Simulation summary

With r2SCAN+D3(BJ)-ATM, we obtain for Al substituting for Hf in HfPtS2Se2 (Imm2) (1 in 4) (remark: doubtful: it includes the strain energy of another functional's geometry) a ΔE_sub of 2.37 eV.

With r2SCAN+SOC, we obtain for In_Si (10-fold site) in TaTiSi₄ (#22) (1 in 24) (remark: doubtful: it includes the strain energy of another functional's geometry) a ΔE_sub of 1.64 eV.

With optB88-vdW, we obtain for Sb_Ge (site 6 of 9) in Ge₃Si (#156) (1 in 27) (remark: doubtful: it includes the strain energy of another functional's geometry) a ΔE_sub of 0.89 eV.

Calculations on S substituting for N in wurtzite GaN (P63mc) (under -0.75% of biaxial strain in the (0001) plane, 1 in 18) with PBEsol yield a ΔE_sub of 2.73 eV.

With MACE-MPA-0+D3(BJ) (machine-learned potential), we obtain for Ge_Ga in AlGaIn₂As₄ (#160) (1 in 4) a ΔE_sub of 1.14 eV.

With PBEsol, we obtain for Au_Pt in L10 PtNi (1 in 16) a ΔE_sub of 0.45 eV.

Calculations on P_Te in BiCuOTe (#129) (1 in 8) with PBE (remark: doubtful) yield a ΔE_sub of 0.43 eV.

Calculations on Sb_Se in GaAlCu₂Se₄ (#82) (1 in 16) with r2SCAN (remark: doubtful: it includes the strain energy of another functional's geometry) yield a ΔE_sub of 1.96 eV.

With PBEsol, we obtain for Se substituting for Cl (next to 6 K) in K2NaCl3 (P-3m1) (1 in 12) a ΔE_sub of 3.54 eV.

Calculations on N_O (4-fold site) in Na₂SiO₃ (#36) (1 in 18) with SevenNet-0 (machine-learned potential) yield a ΔE_sub of 5.00 eV.

With PBEsol, we obtain for Pb_In (next to 4 Sb) in Ga₃In₃P₂Sb₄ (#3) (1 in 6) (remark: doubtful: it includes the strain energy of another functional's geometry) a ΔE_sub of 0.73 eV.

Calculations on La substituting for Ac in AcN (P63mc) (1 in 18) with MACE-MPA-0 (machine-learned potential) yield a ΔE_sub of -0.45 eV.

With rev-vdW-DF2, we obtain for Nb_W (next to 3 S and 3 Te) in W₂S₂SeTe (#156) (1 in 8) a ΔE_sub of -0.96 eV.

Calculations on As_S (site 1 of 4) in Sn₂Pb₅S₄Se₃ (#5) (1 in 8) with PBE (remark: doubtful: it includes the strain energy of another functional's geometry) yield a ΔE_sub of 1.16 eV.

With PET-MAD-S 1.6 (machine-learned potential), we obtain for Te_Sb in Ga₃PAsSb (#156) (1 in 4) a ΔE_sub of -0.15 eV.

Calculations on Zn_Ni in Cu₆NiPt (#123) (1 in 4) with PBE yield a ΔE_sub of -0.56 eV.

Calculations on Sb_Te in SnPbSeTe (#160) (1 in 7) with PBEsol (remark: doubtful: the cells may differ in a second way, such as a distortion that only some of them made, so their differences needn't come from the stated change) yield a ΔE_sub of 0.78 eV.

Calculations on Al_Si in Ni₂YSi₂ (#139) (1 in 10) with PBEsol yield a ΔE_sub of 1.00 eV.

Calculations on Si_As in AlAs (1 in 27) with revPBE (remark: doubtful: it includes the strain energy of another functional's geometry) yield a ΔE_sub of 2.10 eV.

With r2SCAN, we obtain for Pb_Al (site 1 of 2) in Al₂GaIn₂Sb₅ (#8) (1 in 6) (remark: doubtful: it includes the strain energy of another functional's geometry) a ΔE_sub of 0.91 eV.

Calculations on Sn substituting for As in cubic BAs (F-43m) (1 in 27) with SevenNet-l3i5 (machine-learned potential) yield a ΔE_sub of 1.14 eV.

With r2SCAN, we obtain for Si_In in Ga₂InSc₃N₆ (#8) (1 in 4) (remark: doubtful: it includes the strain energy of another functional's geometry) a ΔE_sub of -0.32 eV.

Calculations on Si substituting for As in thortveitite-type Mg2As2O7 (C2/m) (1 in 6) with r2SCAN+D3(BJ) (remark: doubtful: it includes the strain energy of another functional's geometry) yield a ΔE_sub of -2.76 eV.

Calculations on Cd substituting for Al in InGa2AlO6 (R3) (1 in 4) with PET-OMat-S (machine-learned potential) yield a ΔE_sub of 6.39 eV.

Calculations on As_Se in MoSeTe (#187) (1 in 8) with PET-OMat-S+D3(BJ) (machine-learned potential) yield a ΔE_sub of 1.01 eV.

Calculations on Si_C in cubic diamond (C) (1 in 32) with PBEsol yield a ΔE_sub of 3.78 eV.

With PBE, we obtain for Zn_In (site 3 of 3) in GaInP₂ (#156) (1 in 9) a ΔE_sub of 0.31 eV.

With rev-vdW-DF2, we obtain for N_S (next to 3 W) in VWS₂Se₂ (#156) (1 in 8) a ΔE_sub of 1.55 eV.

Calculations on Sb substituting for Al in Sc3AlN (Pm-3m) (1 in 7) with PBEsol yield a ΔE_sub of -0.82 eV.

Calculations on Cd substituting for Al in LaYAl2O6 (R32) (1 in 8) with LDA (remark: doubtful: it includes the strain energy of another functional's geometry) yield a ΔE_sub of 8.84 eV.

Calculations on Al_Sn (site 2 of 2) in SnSi₂Ge₃ (#1) (1 in 4) with MACE-MPA-0 (machine-learned potential) yield a ΔE_sub of -0.18 eV.

With LDA, we obtain for Te_Se in TiZrCSe (#160) (1 in 7) (remark: doubtful: it includes the strain energy of another functional's geometry) a ΔE_sub of 1.69 eV.